Computed values

Compound & Space group & Case & Theory & Remark & Result \\
\hline
SrAuIn2Ge & No. 107 & point defect Y_Sr, sublattice concentration 1/5 & N12 & - & density of electronic states g(E) within roughly 0.4 eV on either side of the Fermi level 0.351 states/eV per atom \\
Pb5HgTe6 & No. 12 & neutral point defect V_Pb (site 3 of 3), 36 atoms per supercell, pure elements as reference & mBEEF & doubtful: it includes the strain energy of another functional's geometry & defect formation energy 1.50 eV \\
chromium(V) fluoride (CrF5) & No. 15 & neutral point defect Cu_i, cell size N_atoms = 36 & DFT (r2SCAN) & doubtful: the moment doesn't fit the electron count, so bands are partly filled on this k-mesh & cell spin magnetic moment 10.2 μ_B; largest local magnetic moment (spin contribution) 1.550 μ_B \\
SrLaIr & No. 156 & point defect Ce_La, sublattice concentration 1/9 & hybrid DFT (HSE06) & - & substitution energy E_sub -0.04 eV \\
CaH2PbO2Br2 & No. 8 & point defect S_O (3-fold site), sublattice concentration 1/8 & hybrid DFT (HSE06) & doubtful: it relaxed to a cell whose proportions differ from the given one's by over 8% & computed widest gap in the density of states around E_F 3.939 eV; computed HOMO-LUMO gap 3.939 eV \\
iron tetraboride (FeB4) & No. 194 & point defect Ga_B (7-fold site), sublattice concentration 1/32 & hybrid DFT (HSE06) & doubtful & substitution energy E_sub 2.55 eV \\
Ta3V & Fm-3m & - & DFT (PBEsol) & - & V/N 16.6 A^3/atom \\
CuInO3 & No. 160 & point defect Cl_O (site 3 of 3), sublattice concentration 1/21 & DFT (r2SCAN) & - & density of electronic states g(E) within roughly 0.4 eV on either side of the Fermi level 0.402 states/eV per atom \\